Calculated properties

At the r2SCAN level, rhombohedral Ni₃RhS₆ [R3] shows a site-projected magnetic moment of Rh of 0.06 μB.

At the r2SCAN+U level, SrCuV2O7 [Pnma] shows a site-projected magnetic moment of Cu of 0.72 μB.